Crystal; Symmetry; Theory; Result
La2MgCo; P4/mmm, No. 123; r2SCAN meta-GGA; "unscreened Drude plasma frequency ħω_p 4.04 eV; minimum Drude plasma frequency over polarization directions 3.20 eV; lowest plasmon excitation energy 11.09 eV; −Re(ε)/Im(ε) at a wavelength of 633 nm 0.08; solar absorptance αs (opaque) 42 %; daylight transmission at 10 nm thickness 22 %"
LaRh2SnP; P4/nmm, No. 129; r2SCAN meta-GGA; "unscreened Drude plasma frequency ħω_p 3.76 eV; minimum Drude plasma frequency over polarization directions 3.26 eV; lowest plasmon excitation energy 14.32 eV; solar absorptance αs (opaque) 47 %; daylight transmission at 10 nm thickness 30 %; width of the hyperbolic frequency range 0.00 eV"
Sr2LaAl2Sb4; C2/m, No. 12; r²SCAN+rVV10; "unscreened Drude plasma frequency ħω_p 2.47 eV; minimum Drude plasma frequency over polarization directions 1.14 eV; lowest plasmon excitation energy 13.21 eV; solar absorptance αs (opaque) 61 %; daylight transmission at 10 nm thickness 37 %; width of the hyperbolic frequency range 0.57 eV"
Y3SiTe2; C2/c, No. 15; r²SCAN+rVV10; "unscreened Drude plasma frequency ħω_p 3.52 eV; minimum Drude plasma frequency over polarization directions 3.16 eV; lowest plasmon excitation energy 1.07 eV; transparency bandwidth above the plasmon resonance 0.00 eV; solar absorptance αs (opaque) 63 %; daylight transmission at 10 nm thickness 44 %"
LaMgPdSn2; I-4m2; r2SCAN meta-GGA; "unscreened Drude plasma frequency ħω_p 3.57 eV; minimum Drude plasma frequency over polarization directions 3.03 eV; lowest plasmon excitation energy 13.19 eV; solar absorptance αs (opaque) 47 %; daylight transmission at 10 nm thickness 27 %; width of the hyperbolic frequency range 0.00 eV"
Ti2Co2Sn; R-3m; r2SCAN meta-GGA; "unscreened Drude plasma frequency ħω_p 3.44 eV; minimum Drude plasma frequency over polarization directions 3.28 eV; lowest plasmon excitation energy 16.38 eV; solar absorptance αs (opaque) 47 %; daylight transmission at 10 nm thickness 18 %; width of the hyperbolic frequency range 0.00 eV"
Hf2RuPt; Cmcm, No. 63; r2SCAN meta-GGA; "unscreened Drude plasma frequency ħω_p 3.29 eV; minimum Drude plasma frequency over polarization directions 1.75 eV; lowest plasmon excitation energy 13.93 eV; solar absorptance αs (opaque) 46 %; daylight transmission at 10 nm thickness 22 %; width of the hyperbolic frequency range 0.00 eV"
EuPdTeO6; P312; r2SCAN meta-GGA; "unscreened Drude plasma frequency ħω_p 0.59 eV; lowest plasmon excitation energy 0.46 eV; transparency bandwidth above the plasmon resonance 0.02 eV; solar absorptance αs (opaque) 83 %; daylight transmission at 10 nm thickness 87 %; average interband ε₂ between 800 and 2500 nm 2.0"